Calculated properties

When BaSr2Ti3O9 (P-3m1) is calculated with r2SCAN meta-GGA, the lattice parameter a is 5.577 angstrom, the unit-cell edge length c is 6.824 angstrom, the D_calc is 5.421 g/cc and the average nearest-neighbor distance ⟨dNN⟩ is 2.129 angstrom.
When Cd3STe2 (P-3m1, No. 164) is calculated with DFT (PBEsol), the lattice parameter a is 4.082 angstrom, the unit-cell edge length c is 10.20 angstrom, the D_calc is 7.044 g/cc and the average nearest-neighbor distance ⟨dNN⟩ is 2.871 angstrom.